{"compound": "MFM capacitor at 0 V (ferroelectric: Pca21 Hf0.5Zr0.5O2 (111), both electrodes: Pt (111))", "system": "6 cation planes thick, ordered alloy, fcc Pt strained to fit the film, abrupt single-domain model, polarization counted from cubic fluorite, with Al in place of all the outermost cations and 1/2 O removed for each outermost cation at its top interface, polarized away from the top interface, at the interface that the polarization points toward", "method": "r2SCAN+rVV10", "remark": "not checked against measurements; an electrode reconstructed", "O(film)–Pt(electrode) contacts per unit interface area [per nm²]": 6.6, "d_min(O_film–Pt_electrode) [Å]": 2.06, "average contact length d_avg from oxygen in the film to platinum in the electrode [Å]": 2.13, "Hf(film)–Pt(electrode) contacts per unit interface area [per nm²]": 13.3, "d_min(Hf_film–Pt_electrode) [Å]": 2.82, "average contact length d_avg from hafnium in the film to platinum in the electrode [Å]": 3.26}